At the HSE06 level, a neutral C self-interstitial (C$_{\mathrm{i}}$) in CSi$_{7}$ in I$\bar{4}$2m, #121 (32-atom supercell) shows a calculated widest gap near the Fermi level of 0.745 eV and a calculated gap between filled and empty levels of 0.745 eV.
At the SOGGA level, a (100) film of CoAu2Zn5 (about 8 Å thick (on the ordered crystal's own axes)) shows a calculated band gap of 0.00 eV.
According to r2SCAN, a neutral Sb vacancy (V$_{\mathrm{Sb}}$) in InPd$_{7}$Sb$_{2}$ in I4/mmm, #139 (30-atom supercell) has a density of states within about 0.4 eV of the Fermi level of 0.386 states/eV per atom.
At the r2SCAN level, Al$_{2}$MnO$_{8}$W in Cmmm, #65 shows a volume of 9.6 Å³ per atom.
At the PBEsol level, the Ag$_{7}$Cu$_{2}$ (0001) surface in R$\bar{3}$, #148 (13.6 Å slab) shows a density of states within about 0.2 eV of the Fermi level of 0.299 states/eV per atom.
According to HSE06, F$_{4}$Fr$_{5}$H in I4/m, #87 (remark: doubtful) has a hole mass (harmonic mean over directions) of 1.403 m_e.
According to BEEF-vdW, Al substituting for In (4-fold site) in Au2CuIn2Sn in P-4m2 (1 in 8) (remark: doubtful: it includes the strain energy of another functional's geometry) has a substitution energy of -0.37 eV.
At the r2SCAN level, the GaInNa$_{2}$Se$_{4}$ (100) surface in I$\bar{4}$, #82 (16.8 Å slab) shows an electron affinity of 4.10 eV.
At the r2SCAN+SOC level, Ni$_{5}$PtW$_{2}$ in C2, #5 (intermediate pair) (remark: doubtful: it includes the strain energy of another functional's geometry) shows an interaction energy of the pair (negative for attraction) of -0.293 eV.
At the OFR2 level, Mo substituting for Ti in SrTiIr in P4/nmm (1 in 8) shows a density of states within about 0.4 eV of the Fermi level of 0.906 states/eV per atom.
According to r2SCAN+SOC, the (001) surface of SrCa3Rh in P-1 (14.1 Å film) has a density of states within about 0.2 eV of the Fermi level of 0.632 states/eV per atom.
According to r2SCAN, a neutral Pt-on-Au antisite in RhPt6Au in P4/mmm (32-atom cell) has a density of states within about 0.4 eV of the Fermi level of 1.464 states/eV per atom.
At the PBEsol level, GeTe$_{2}$Y$_{3}$ in Immm, #71 shows a volume of 27.0 Å³ per atom.
According to WC, the Ba$_{2}$Pt (11$\bar{2}$0) surface in R$\bar{3}$m, #166 (9.0 Å slab) has a work function of 2.26 eV.
At the HSE06 level, the Al$_{5}$Pt$_{4}$Rh (110) surface in P4/m, #83 (9.5 Å slab) shows a density of states within about 0.2 eV of the Fermi level of 0.346 states/eV per atom.
According to rev-vdW-DF2, the (110) surface of Mg4Rh5Zn in P4/mmm (4.3 Å film) (remark: doubtful: it includes the strain energy of another functional's geometry) has a surface energy of 1.59 J/m².
At the r2SCAN level, the MoNbPd$_{4}$ (110) surface in Pmmm, #47 (9.0 Å slab) shows a surface energy of 1.91 J/m².
At the r2SCAN level, a Si-for-Ga substitution (Si$_{\mathrm{Ga}}$) in As$_{2}$GaPd$_{7}$ in I4/mmm, #139 (sublattice concentration 1/5) shows a lattice constant a of 3.952 Å, a lattice constant c of 20.30 Å, a mean distance from the doped site to its 12 nearest neighbours of 2.749 Å and a change in volume per atom of -0.082 %.
At the PBEsol level, Sr2Pt8Sb5P7 in P1 shows a formation energy of -0.69 eV per atom.
At the MEAM (force field) level, a neutral Mn vacancy (V$_{\mathrm{Mn}}$) (site 2 of 2) in Mn in P6$_{3}$/mmc, #194 (36-atom cell, μ$_{i}$ = μ$_{i}$(pure element)) shows a formation energy of 1.01 eV.
At the HSE06 level, an In-for-Cu substitution (In$_{\mathrm{Cu}}$) (site 2 of 3) in gamma-CuMoO$_{4}$ (sublattice concentration 1/6) (remark: doubtful: the cell isn't fully relaxed) shows a substitution energy of -0.85 eV.
According to r2SCAN, a neutral Si antisite on the Ge site (Si$_{\mathrm{Ge}}$) (site 1 of 3) in ordered Ge$_{0.75}$Si$_{0.25}$ in P2$_{1}$/m, #11 ((001) biaxial strain ε = +2% (a {10-10} plane of the underlying hexagonal structure), 32 atoms per cell, germanium-rich conditions) (remark: doubtful: it includes the strain energy of another functional's geometry) has a formation energy of -0.09 eV.
According to vdW-DF2, a (11-20) film of SrCu3 (about 10 Å thick, with Au for the outermost Cu) (remark: doubtful) has a density of states within about 0.2 eV of the Fermi level of 0.398 states/eV per atom.
At the r2SCAN level, a neutral Ta vacancy (V$_{\mathrm{Ta}}$) (next to 1 Al and 13 Ta) in AlTa$_{8}$ in I4/mmm, #139 (in the aluminum-rich limit, using a cell of 27 atoms) shows a formation energy of 2.99 eV.